Formula	Symmetry	Theory	Result
TiFeCuAl	F$\bar{4}$3m	r²SCAN	mean Bader basin volume (Ti) 9.9 Å³; mean Bader basin volume (Fe) 17.6 Å³; mean Bader basin volume (Cu) 16.6 Å³; mean Bader basin volume (Al) 8.5 Å³
InF	P4/nmm	r2SCAN+rVV10	wavelength (dip in reflectance) 410 nm; reflectance (dip in reflectance) 42 %
Mo$_{5}$C$_{2}$	C2/c	r²SCAN	unscreened plasma energy of free electrons 3.66 eV; least unscreened plasma energy over polarisations 3.25 eV; sunlight absorbed by an opaque piece 38 %; daylight through a 10 nm film 16 %; mean interband ε2 from 800 to 2500 nm 56
C11H16N2O2SiW	P-1	HSE06	calculated band gap 3.1 eV
Na2Ag3Br8	C2/m	r2SCAN+rVV10	formation energy -0.7 eV per atom
Cs$_{2}$ScW$_{3}$O$_{12}$	R$\bar{3}$m	r²SCAN	magnetisation 0.041 T; spin polarisation at Fermi level -100 %
Pa2TeO8	C2/m	r²SCAN	electron mass (at 20° from [101]) 0.70 m_e; electron mass (along b) 1.6 m_e; electron mass (at 18° from [10−1]) 4.7 m_e
CoRh$_{2}$Al$_{8}$	Immm	r²SCAN	volume 14 Å³ per atom
C$_{10}$H$_{10}$ClFN$_{2}$OS	P$\bar{1}$	HSE06	calculated band gap 3.7 eV
Zn2NiMn3O8	C2/m	r2SCAN+U	volume 10 Å³ per atom
PtAu$_{2}$In$_{4}$	P$\bar{1}$	r²SCAN	mean Bader basin volume (Pt) 23.6 Å³; mean Bader basin volume (Au) 25.3 Å³; mean Bader basin volume (In) 20.8 Å³
Y$_{3}$ScAl$_{8}$	P3m1	r²SCAN	states at the Fermi level per eV per atom of its element (Y 4d) 0.94; states at the Fermi level per eV per atom of its element (Sc 3d) 1.14; states at the Fermi level per eV per atom of its element (Al 3p) 0.27
TiSn$_{6}$F$_{16}$	C2/c	r2SCAN+rVV10	electron mass (along c) 37 m_e
RhPt$_{2}$Ge$_{4}$	C2/m	r²SCAN	bulk modulus 142 GPa
MnPdAsO$_{6}$	C2/c	r2SCAN+U	mean spins with what they induce (Mn) 4 μB
SrCaV$_{2}$O$_{6}$	Pmc2$_{1}$	HSE06	calculated least direct gap 1.60 eV
Fe$_{2}$(SeO$_{4}$)$_{3}$	P2$_{1}$/c	r2SCAN+U	calculated least direct gap 2.80 eV
CaMg$_{2}$Pt	Cmcm	r²SCAN	colour CIELAB (L*) 84; colour CIELAB (a*) 0.00; colour CIELAB (b*) 6; colour CIELAB (C*) 6
TmHg$_{3}$	P6$_{3}$/mmc	r²SCAN	interband ε2 (3 eV) 9.3; interband ε2 (5 eV) 5.3
Pb$_{2}$CdO$_{2}$BrCl	Cm	HSE06	calculated band gap 3.2 eV
Ba$_{2}$CoB$_{6}$O$_{12}$	R$\bar{3}$	r2SCAN+U	bulk over shear modulus 2.16; longitudinal sound speed 5.28 km/s; transverse sound speed 2.83 km/s; mean sound speed 3.16 km/s; Debye temperature 417 K; minimum lattice thermal conductivity 1.2 W/(m K)
RbIF$_{6}$	R$\bar{3}$	r²SCAN	nearest neighbours (I–F) 2.00 Å; nearest neighbours (Rb–F) 2.97 Å
PdAu$_{2}$Bi$_{2}$Sb$_{2}$	C2/m	r2SCAN+rVV10	absorption of a small sphere in water (400 to 700 nm) 13 μm²/μm³; absorption of a small sphere in water (700 to 1350 nm) 3.7 μm²/μm³
SrPbSiO$_{4}$	P2$_{1}$2$_{1}$2$_{1}$	r²SCAN	gap slope with pressure -11.1 meV/GPa; calculated gap slope with log volume 0.79 eV; calculated least direct gap slope with log volume -0.38 eV; hydrostatic bulk modulus 71.4 GPa